First-principles data

PBEsol+DMFT predicts that HfV2Al4 in I4/mmm has a largest lasting moment of a d shell in the paramagnet of 0.299 μB, a largest instantaneous moment of a d shell of 1.932 μB and a mass enhancement of the quasiparticles of 1.248.
PBEsol+DMFT gives Zr2Co2Ag in C2/m a largest lasting moment of a d shell in the paramagnet of 0.238 μB, a largest instantaneous moment of a d shell of 1.456 μB and a mass enhancement of the quasiparticles of 1.299.
PBEsol+DMFT predicts that ZnVN2 in R-3m (on the lattice of MgVN2) has a largest lasting moment of a d shell in the paramagnet of 0.381 μB, a largest instantaneous moment of a d shell of 1.671 μB and a mass enhancement of the quasiparticles of 1.446.
PBEsol+DMFT predicts that Ba3Cu2O5 in Immm has a largest lasting moment of a d shell in the paramagnet of 0.154 μB, a largest instantaneous moment of a d shell of 0.702 μB and a mass enhancement of the quasiparticles of 1.407.
PBEsol+DMFT predicts that Ta2FeCoPt4 in Cmmm (lattice parameters set to Ta2FeCoNi4 values) has a largest lasting moment of a d shell in the paramagnet of 1.293 μB, a largest instantaneous moment of a d shell of 2.019 μB and a mass enhancement of the quasiparticles of 2.437.
PBEsol+DMFT gives VTaGe4 in P-1 a largest lasting moment of a d shell in the paramagnet of 0.208 μB, a largest instantaneous moment of a d shell of 1.900 μB and a mass enhancement of the quasiparticles of 1.148.
PBEsol+DMFT gives WMo2Al in P42/mmc a largest lasting moment of a d shell in the paramagnet of 0.000 μB, a largest instantaneous moment of a d shell of 1.750 μB and a mass enhancement of the quasiparticles of 1.068.
PBEsol+DMFT gives Pd7Al in Fm-3m a largest lasting moment of a d shell in the paramagnet of 0.080 μB, a largest instantaneous moment of a d shell of 0.715 μB and a mass enhancement of the quasiparticles of 1.158.
PBEsol+DMFT predicts that dimanganese nitride (Mn2N) in P63/mmc (pressurized to 2 GPa) has a largest lasting moment of a d shell in the paramagnet of 0.407 μB, a largest instantaneous moment of a d shell of 2.026 μB and a mass enhancement of the quasiparticles of 1.510.
PBEsol+DMFT gives NbHf5C6 in P-3m1 a largest lasting moment of a d shell in the paramagnet of 0.053 μB, a largest instantaneous moment of a d shell of 1.646 μB and a mass enhancement of the quasiparticles of 1.023.
PBEsol+DMFT predicts that LaNiSi2 in R3m (lattice parameters set to SrNiSi2 values) has a largest lasting moment of a d shell in the paramagnet of 0.029 μB, a largest instantaneous moment of a d shell of 0.969 μB and a mass enhancement of the quasiparticles of 1.032.
PBEsol+DMFT predicts that TiVC in P4/nmm (lattice parameters set to TiVN values) has a largest lasting moment of a d shell in the paramagnet of 0.329 μB, a largest instantaneous moment of a d shell of 1.868 μB and a mass enhancement of the quasiparticles of 1.333.
PBEsol+DMFT gives CaNi2AgZn2 in P-3m1 (on the lattice of CaAu2AgZn2) a largest lasting moment of a d shell in the paramagnet of 0.092 μB, a largest instantaneous moment of a d shell of 0.909 μB and a mass enhancement of the quasiparticles of 1.296.
PBEsol+DMFT predicts that Co2PtNi in I4/mmm (-3% biaxial strain in (100), no Poisson relaxation) has a largest lasting moment of a d shell in the paramagnet of 0.940 μB, a largest instantaneous moment of a d shell of 1.673 μB and a mass enhancement of the quasiparticles of 2.231.
PBEsol+DMFT gives Ni2Cd3 in P-3m1 a largest lasting moment of a d shell in the paramagnet of 0.076 μB, a largest instantaneous moment of a d shell of 0.891 μB and a mass enhancement of the quasiparticles of 1.298.
PBEsol+DMFT gives CaPd2Pt2Ag in Imm2 a largest lasting moment of a d shell in the paramagnet of 0.035 μB, a largest instantaneous moment of a d shell of 0.678 μB and a mass enhancement of the quasiparticles of 1.028.
PBEsol+DMFT predicts that MgLaCoAl2 in P4/mmm has a largest lasting moment of a d shell in the paramagnet of 0.103 μB, a largest instantaneous moment of a d shell of 1.266 μB and a mass enhancement of the quasiparticles of 1.177.
PBEsol+DMFT predicts that Ta3ZrTi2N6 in P4/mmm has a largest lasting moment of a d shell in the paramagnet of 0.130 μB, a largest instantaneous moment of a d shell of 1.462 μB and a mass enhancement of the quasiparticles of 1.097.
PBEsol+DMFT gives CaYCo2Ge2 in C2/m a largest lasting moment of a d shell in the paramagnet of 0.236 μB, a largest instantaneous moment of a d shell of 1.436 μB and a mass enhancement of the quasiparticles of 1.346.
PBEsol+DMFT predicts that TiAl3-type TaNi3 has a largest lasting moment of a d shell in the paramagnet of 0.031 μB, a largest instantaneous moment of a d shell of 1.034 μB and a mass enhancement of the quasiparticles of 1.188.
PBEsol+DMFT predicts that ferroelectric LiNbO3 in R3c (-1% biaxial strain in the (0001) plane) has a largest lasting moment of a d shell in the paramagnet of 0.000 μB and a largest instantaneous moment of a d shell of 1.359 μB.
PBEsol+DMFT gives Ca2MgCrO6 in I4/m a largest lasting moment of a d shell in the paramagnet of 0.000 μB and a largest instantaneous moment of a d shell of 1.708 μB.
PBEsol+DMFT gives La2Rh3Pt in R-3m a largest lasting moment of a d shell in the paramagnet of 0.075 μB, a largest instantaneous moment of a d shell of 1.237 μB and a mass enhancement of the quasiparticles of 1.103.
PBEsol+DMFT gives Ti2Se3 in R-3c (biaxially strained by -0.5% in the (0001) plane) a largest lasting moment of a d shell in the paramagnet of 0.293 μB, a largest instantaneous moment of a d shell of 1.558 μB and a mass enhancement of the quasiparticles of 1.311.